Formula, Method, Theoretical Eg (direct) [eV], experimental value
wurtzite silicon carbide, HSE06@PBE, 5.075, "SiC (3C, F-43m): smallest direct gap = 6.0 eV (298 K)"